ordered GaTe0.25S0.75 (P3m1, trigonal), (0001) in-plane biaxial strain of -2.25%, no out-of-plane cell relaxation by PET-MAD-S 1.6+D3(BJ) (machine-learned potential) -> E(ε) − E(0) 9.853 meV per atom, average in-plane stress (tensile positive) -3.162 GPa
ordered In0.25Al0.75Sb0.5P0.5 (P3m1, trigonal), +1% [1-100] uniaxial strain by r2SCAN meta-GGA -> E(ε) − E(0) 0.779 meV per atom, uniaxial stress (tension positive) 0.956 GPa
RbK2InCl4 (P2/m), -0.75% biaxial strain in the (001) plane by r2SCAN meta-GGA -> E(ε) − E(0) 0.232 meV per atom, average in-plane stress (tensile positive) -0.156 GPa
AlGa2Ir3 (P4/mmm, tetragonal), (001) plane strained biaxially by +1.5% by DFT (PBEsol) -> E(ε) − E(0) 6.929 meV per atom, average in-plane stress (tensile positive) 4.992 GPa
AlBN2 (R3m), +3% biaxial strain in the (0001) plane by PET-MAD-S 1.6 (machine-learned potential) -> E(ε) − E(0) 25.00 meV per atom, average in-plane stress (tensile positive) 15.51 GPa
Ca2AsPS6 (R3, rhombohedral), (0001) plane strained biaxially by +0.5% by rVV10 -> E(ε) − E(0) 0.322 meV per atom, average in-plane stress (tensile positive) 0.427 GPa
Ti5VNiPd (Pmm2), +1.5% biaxial strain in the (100) plane by PET-OMat-S (machine-learned potential) -> E(ε) − E(0) 4.657 meV per atom, average in-plane stress (tensile positive) 3.176 GPa
B-Ta2O5 (C2/c), -1% biaxial strain in the (001) plane by DFT (PBEsol) -> E(ε) − E(0) 2.069 meV per atom, average in-plane stress (tensile positive) -2.785 GPa
PbCO2Cl (C2/m, monoclinic), (010) in-plane biaxial strain of +2%, no out-of-plane cell relaxation by r2SCAN meta-GGA -> E(ε) − E(0) 2.890 meV per atom, average in-plane stress (tensile positive) 1.234 GPa
GaIn5As3PSb2 (P1, triclinic), (010) in-plane biaxial strain of +2.4%, no out-of-plane cell relaxation by r2SCAN meta-GGA -> E(ε) − E(0) 11.55 meV per atom, average in-plane stress (tensile positive) 2.565 GPa
CdI2-type SiS2, shear strain of +2.4% between the [11-20] and [0001] directions by r²SCAN+rVV10 -> E(ε) − E(0) 0.321 meV per atom, tangential stress 0.232 GPa
rocksalt PbSe, -3.6% [111] uniaxial strain, lateral dimensions fixed by DFT-LDA -> E(ε) − E(0) 9.806 meV per atom, uniaxial stress (tension positive) -3.104 GPa
B2NP (Pmn21, orthorhombic), shear strain of +5.4% between the [100] and [010] directions by r2SCAN meta-GGA -> E(ε) − E(0) 16.59 meV per atom, tangential stress 11.28 GPa
Cd2SnO4 (Pbam), +2.25% uniaxial strain along [001], other dimensions held by DFT (PBEsol) -> E(ε) − E(0) 5.040 meV per atom, uniaxial stress (tension positive) 5.553 GPa
ordered Ga0.25Sc0.25In0.5N (Cm, monoclinic), (100) plane strained biaxially by -2% by r2SCAN meta-GGA -> E(ε) − E(0) 13.53 meV per atom, average in-plane stress (tensile positive) -9.714 GPa
ordered AlAs0.25Sb0.75 (P-4m2, tetragonal), -2% [100] uniaxial strain by TPSS -> E(ε) − E(0) 3.077 meV per atom, uniaxial stress (tension positive) -1.751 GPa
bronze-phase TiO2, +0.5% [001] uniaxial strain by PET-OMAD-S (machine-learned potential) -> E(ε) − E(0) 0.173 meV per atom, uniaxial stress (tension positive) 0.964 GPa
CuInTe2 (I-42d), -3% uniaxial strain along [100], other dimensions held by r²SCAN+SOC -> E(ε) − E(0) 5.857 meV per atom, uniaxial stress (tension positive) -2.096 GPa
CuSrO6I (P312, trigonal), -0.75% [1-100] uniaxial strain by SevenNet-0+D3(BJ) (machine-learned potential) -> E(ε) − E(0) 0.197 meV per atom, uniaxial stress (tension positive) -0.626 GPa
FePdOTe (P4/nmm, tetragonal), -1.5% [110] uniaxial strain by MACE-MPA-0 (machine-learned potential) -> E(ε) − E(0) 2.401 meV per atom, uniaxial stress (tension positive) -2.936 GPa
K2NiF4-type SnBa2O4, (001) plane strained biaxially by -1.6% by rigid-ion Morse (force field) -> E(ε) − E(0) 5.980 meV per atom, average in-plane stress (tensile positive) -3.797 GPa
L12 Pd3Ti (Pm-3m, cubic), +3% [111] uniaxial strain by DFT (PBEsol) -> E(ε) − E(0) 12.07 meV per atom, uniaxial stress (tension positive) 8.747 GPa
RbLiGeF6 (P312), +3.6% shear strain between [0001] and [1-100] by r2SCAN meta-GGA -> E(ε) − E(0) 0.968 meV per atom, tangential stress 0.559 GPa
zincblende GaAs, shear strain of +2.25% between the [110] and [001] directions by PET-OMat-S (machine-learned potential) -> E(ε) − E(0) 1.932 meV per atom, tangential stress 1.121 GPa